[DFT-PBEsol] ZrTi2C3 (space group I4/mmm): density = 5.634 g/cm³, mean distance to the nearest neighbour = 2.137 Å, lattice constant a = 3.148 Å, lattice constant c = 13.26 Å, mean distance from the Zr site to its 6 nearest neighbours = 2.245 Å
[DFT-PBEsol] Hg2TeS (space group R-3m): density = 9.802 g/cm³, mean distance to the nearest neighbour = 2.829 Å, lattice constant a = 4.034 Å, lattice constant c = 20.23 Å, mean distance from the Hg site to its 6 nearest neighbours = 2.878 Å